reaction Mo(OH)* + H* → Mo* + H2O* on Mo(111); r²SCAN+rVV10//rev-vdW-DF2 (remark: the same calculation in rev-vdW-DF2 missed its lab check; the saddle is only one stage's, and another may be higher; DFT didn't follow the whole path); activation barrier from reactants adsorbed at infinite separation 2.03 eV
reaction Ru(acac)* + O* → Ru(CH3C(O)CHC(CH2)O)* + OH* on Ru(10-11), acac: acetylacetonate; RPBE//rev-vdW-DF2 (remark: close to its periodic image, so may depend on the cell's size; the barrier may be too low, as DFT didn't follow the whole path); activation barrier from reactants adsorbed at infinite separation 1.14 eV